Simulation summary

r²SCAN run on Na2CaZrO4 (space group P2/m) finished: energy separation between the two highest valence bands = 0.11 eV
r²SCAN run on Ni-Ir-Pd compound Ni2IrPd (space group R-3m) finished: total magnetic moment per atom = 0.00 μB/atom
r2SCAN+rVV10 run on C2H10Cl2N2Pt (space group P4/mnc) finished: convex hull distance ΔE_hull = 146 meV per atom, atomization energy per atom = 3.75 eV per atom, theoretical density = 3.28 g/cm^3, formation energy per atom including spin-orbit coupling = -0.387 eV per atom
r²SCAN run on V4Ge2CN (space group P-3m1) finished: average partial charge on vanadium by Bader partitioning = 1.29 e, average partial charge on germanium by Bader partitioning = -0.80 e, average partial charge on carbon by Bader partitioning = -1.79 e, average partial charge on nitrogen by Bader partitioning = -1.75 e
r²SCAN run on Y8GeSe3S4 (space group R-3m) finished: lightness in the CIE L*a*b* color space = 60, CIELAB a* = 3, color parameter b* = 10, chroma (C*_ab) = 11
r²SCAN run on Sc-Ru-Bi compound Sc6RuBi2 (space group P-62m) finished: heat of formation = -0.61 eV per atom
r2SCAN+rVV10 shifted to the HSE06 gap run on SnS (tin(II) sulfide) (space group R3m) finished: ordinary refractive index at 589 nm = 4.80, refractive index at 589 nm for light polarized along c = 4.68 [measured: SnS (orthorhombic): refractive index = 3.6 (single crystal, infrared, extrapolated to zero wavelength, excluding lattice and free-carrier parts, infrared reflection)]
r²SCAN run on AlHf4C2Sb (space group P-6m2) finished: Hf 5d electron count per atom (filled states) = 3.0, Al 3p electron count per atom (filled states) = 2.2, E_F-referenced center of mass of the occupied Al 3p partial DOS = -2.26 eV, C 2p electron count per atom (filled states) = 3.3, E_F-referenced center of mass of the occupied C 2p partial DOS = -3.73 eV, Sb 5s electron count per atom (filled states) = 1.5
r2SCAN+U run on radium strontium cobalt oxide RaSr2CoO5 (space group I4/mcm) finished: electron effective mass = 8.50 m_0
r2SCAN+rVV10 run on SnGe5Te7 (space group Cmc21) finished: Sn 5s electron count per atom (filled states) = 1.8, E_F-referenced center of mass of the occupied Sn 5s partial DOS = -6.20 eV, Sn 5p electron count per atom (filled states) = 2.1, Ge 4s electron count per atom (filled states) = 1.8, E_F-referenced center of mass of the occupied Ge 4s partial DOS = -7.49 eV, Ge 4p electron count per atom (filled states) = 2.3
r²SCAN run on Sr-Ni-Rh compound SrNiRh (space group Imma) finished: unsigned quadrupole coupling constant (QCC) of Ni = 2.34 MHz, highest Ni NQR frequency = 1.32 MHz, principal EFG component V_zz at the Rh site = -6.73 ×10²¹ V/m², Rh quadrupolar asymmetry parameter η_Q = 0.08
r²SCAN run on TiV2Fe (space group Immm) finished: ω_p = 5.09 eV, Fermi-surface rms average of v_F = 4.88 ×10⁵ m/s, ρ_0λ product = 9.54 ×10⁻¹⁶ Ω m², smallest intraband plasma frequency = 4.13 eV, max. plasma freq. = 5.55 eV, electrical resistivity times electron mean free path (ρ·λ) for transport along the best axis = 8.00 ×10⁻¹⁶ Ω m²
r²SCAN run on Sr-Mg-Zn compound Sr2Mg3Zn2 (space group C2/m) finished: partial DOS of Sr 4d states at E_F per eV and Sr atom = 1.00, partial DOS of Zn 3d states at E_F per eV and Zn atom = 0.006
r2SCAN+rVV10 run on potassium cerium uranium sulfide K3Ce3US8 (space group R-3m) finished: saturation magnetisation μ_0M_s = 0.13 T
r²SCAN run on Zr-Ti-Co compound ZrTi2Co3 (space group P4/mmm) finished: real part ε_1 of the complex permittivity for 633 nm light = 11, imaginary permittivity ε″ at 633 nm = 20
r²SCAN run on Ca-Au-Zn compound Ca3Au4Zn7 (space group C2/m) finished: heat of formation = -0.51 eV per atom
r²SCAN run on ordered BaMg0.5Zn1.5Al2 (space group P-4m2) finished: wavelength of the reflectance dip = 420 nm, reflectivity at the bottom of the spectral dip = 54 %
r2SCAN+U+rVV10 run on sodium lithium iron chloride NaLiFeCl5 (space group C2/c) finished: total magnetic moment per atom = 0.00 μB/atom
r²SCAN run on Zr3Zn (space group Pm-3n) finished: imaginary dielectric function ε_2 (interband only) at 3 eV = 11, imaginary dielectric function ε_2 (interband only) at 5 eV = 6.1
r2SCAN+rVV10 run on La5Sb4Te (space group Immm) finished: reflectance at 450 nm = 36 %, reflectance at 550 nm = 37 %, reflectance at 633 nm = 35 %, reflectance at 650 nm = 36 %
r²SCAN run on Rb2CaCd2S4 (space group C2/m) finished: r2SCAN band gap before spin-orbit correction = 2.28 eV
r²SCAN run on Sc-Ni-Sn compound ScNi2Sn3 (space group I4/mmm) finished: resistivity–mean free path product along the worst axis = 28.4 ×10⁻¹⁶ Ω m²
r2SCAN+rVV10 run on Rb3OI (space group P63/mmc) finished: electron effective mass in the ab plane = 0.35 m_0, effective mass of electrons along the crystallographic c axis = 0.33 m_0
r²SCAN run on Y-Hf-Ni-Al compound YHfNi2Al4 (space group Amm2) finished: reflectance at 450 nm = 49 %, reflectance at 550 nm = 54 %, reflectance at 633 nm = 55 %, reflectance at 650 nm = 56 %
r²SCAN run on V-W-Al compound V6W2Al (space group C2/m) finished: total magnetic moment per atom = 0.00 μB/atom
r²SCAN run on Na6VO5Br (space group F-43m) finished: average volume per atom = 16.8 Å³/atom
r²SCAN run on Ba2In2O5 (space group C2/m) finished: stiffness matrix element C46 = 6.7 GPa
r²SCAN run on strontium copper plutonium oxide SrCuPuO5 (space group C2/c) finished: saturation magnetisation μ_0M_s = 0.097 T, spin polarization P at the Fermi energy = 100 %
r²SCAN run on Sc-Co-Ru-Al compound ScCoRuAl (space group F-43m) finished: reflectance at 450 nm = 40 %, reflectance at 550 nm = 45 %, reflectance at 633 nm = 48 %, reflectance at 650 nm = 55 %
r²SCAN run on Ac2Mn2As2O3 (space group I4/mmm) finished: mean Mn spin moment together with the spin it induces in its surroundings = 3.99 μB
r²SCAN run on Ba2Pd2Cu (space group Immm) finished: principal EFG component V_zz at the Ba site = 8.22 ×10²¹ V/m², Ba quadrupolar asymmetry parameter η_Q = 0.65, unsigned quadrupole coupling constant (QCC) of Ba = 46.9 MHz, highest Ba NQR frequency = 25.1 MHz, principal EFG component V_zz at the Pd site = 12.8 ×10²¹ V/m², Pd quadrupolar asymmetry parameter η_Q = 0.68
r2SCAN+rVV10 run on Ni5GeTe2 (space group I4/mmm) finished: ratio of absorption cross-section to particle volume for a small sphere suspended in water at wavelengths of 400 to 700 nm = 24 μm²/μm³, ratio of absorption cross-section to particle volume for a small sphere suspended in water at wavelengths of 700 to 1350 nm = 3.9 μm²/μm³